First-principles data

cubic ZrO₂(111) grown on InN(0001)A was studied in r2SCAN+rVV10 with HSE06 band edges, where its valence band offset (ZrO₂ relative to InN) equals -2.40 eV and its conduction band offset (ZrO₂ relative to InN) equals 1.91 eV.
AuAl2 on AlAs(001) was studied in r2SCAN with HSE06 band edges (remark: this method failed a lab check: a barrier's change between two contacts on one III–V crystal; this method failed a lab check: a barrier's change between two nitrides or other such compounds on Si or Ge), where its n-type Schottky barrier equals 1.09 eV and its p-type Schottky barrier equals 0.90 eV.
F-43m CdS(110) on Fd-3m Ge(110) was studied in HSE06 (remark: this method missed its lab check), where its conduction band offset (CdS relative to Ge) equals -0.50 eV. Experiment gives the interface of Ge with CdS a conduction band offset of 0 eV (in size, amorphous Ge on cleaved CdS, photoemission).
a Pt₆Si₅(001)/MoO₃(100) stack was studied in r2SCAN+rVV10, where its shortest distance across the interface equals 1.63 Å and its potential step due to the interface dipole equals -1.53 eV.